Computed values

Calculations on N impurity at the Sigma 3 (111) symmetric tilt boundary about [1-10] in bcc Mo (one solute per 0.69 nm² of boundary area) with DFT (r2SCAN) (remark: this method missed its lab check) yield a minimum segregation energy over all sites, relative to an interstitial site in bulk Mo (negative if bound) of -2.46 eV. With DFT (r2SCAN), we obtain for N at the coincidence boundary between Mo (001) and TiN (001) (areal solute density 1/0.79 nm⁻², commensurate 8:9 surface cells, θ = 45°, ε(TiN) = -0.7%, -0.7%) (remark: not checked against measurements; an idealized interface, with no sites tried inside the TiN) a minimum segregation energy over all sites, relative to an interstitial site in bulk Mo (negative if bound) of -1.90 eV. Calculations on oxygen at the coincidence-lattice interface between Mo(110) and bcc Ta(110) (one impurity atom per 0.63 nm², near-coincidence match of 9:8 surface cells, in-plane rotation 19.5°, misfit accommodated by straining the tantalum 1.1% and 1.1%) with DFT-PBEsol (remark: not checked against measurements; an idealized interface, with no sites tried inside the Ta; an atom of the conductor has entered the other material) yield a minimum segregation energy over all sites, relative to an interstitial site in bulk Mo (negative if bound) of -2.37 eV. With DFT (r2SCAN), we obtain for B segregant at the coincidence interface between Mo(110) and β-Si3N4(0001) (solute substitution for Mo at a distance of 1.2 Å from the interface plane, one solute per 1.05 nm², 15:2 surface-cell coincidence, 19.5° rotation, strain on Si3N4 3.6% and 1.5%) (remark: not checked against measurements; an idealized interface, with no sites tried inside the Si3N4) a solute binding energy relative to an interstitial site in bulk Mo, negative if bound of -1.48 eV. Calculations on interfacial C at coincident Mo(110)/w-AlN(000-1) (N-terminated) (substituting at the Mo site of greatest compression, areal density one solute per 0.84 nm², 6:5 cell matching, rotation angle 19.5°, AlN in-plane strains of 1.4% and -0.6%) with DFT (r2SCAN) (remark: not checked against measurements; an idealized interface, with no sites tried inside the AlN; the solute relaxes over 1 Å off that site) yield a solute binding energy relative to an interstitial site in bulk Mo, negative if bound of -1.12 eV.